HSE06 ΔSCF on r2SCAN+rVV10 geometries run on OH/H-terminated Ge(100)-(2×1) (one of each per dimer, all OH on the same side of the dimer row), Si atom (in C3H9Si; bonded to 3 C, and to O of the surface) of reacted SiMe3Cl (split into C3H9Si (on O) and Cl (with no bond to the surface)), adsorption density 0.78 nm⁻² (remark: its lab check passed, but had no case like this; other products may be lower) finished: Si 2p3/2 binding energy (referenced to the vacuum level of the adsorbate-free surface, calibrated to one measured line) = 105.91 eV
HSE06 ΔSCF on r2SCAN+rVV10 geometries run on hydrogen-passivated Si(100)-2×1 surface with a single H on every dimer atom, surface Si atom (bonded to H and 2 Si, and to C of the adsorbate; 0.1 Å above the adsorbate-free surface's top heavy atom; one of 2 alike) beside reacted C2H2 (inserted into a surface Si-Si bond), adsorption density 0.85 nm⁻² (remark: other products may be lower) finished: Si 2p3/2 binding energy (referenced to the vacuum level of the adsorbate-free surface, calibrated to one measured line) = 104.36 eV, XPS chemical shift of Si 2p3/2 from the substrate component = 0.45 eV
r2SCAN ΔSCF on r2SCAN+rVV10 geometries run on bare monoclinic HfO2(-111), Si atom (in H6NSi2; bonded to 3 H and N; one of 2 alike) of reacted trisilylamine (split into SiH3 (on O) and H6NSi2 (on Hf)), coverage 0.76 per nm² (remark: its lab check passed, but had no case like this; other products may be lower) finished: Si 2p3/2 binding energy (referenced to the vacuum level of the adsorbate-free surface, calibrated to one measured line) = 105.99 eV
HSE06 ΔSCF on r2SCAN+rVV10 geometries run on bare β-Si3N4(0001), surface Si atom (bonded to 3 N, and to C of the adsorbate; 0.2 Å below the adsorbate-free surface's top heavy atom; one of 2 alike) beside reacted ZnEt2 (split into C2H5Zn (on N and Si) and C2H5 (on Si)), coverage 0.67 per nm² (remark: its lab check passed, but had no case like this; the surface is metastable, as it has a lower form; other products may be lower) finished: Si 2p3/2 binding energy (referenced to the vacuum level of the adsorbate-free surface, calibrated to one measured line) = 106.11 eV, XPS chemical shift of Si 2p3/2 from the substrate component = -0.70 eV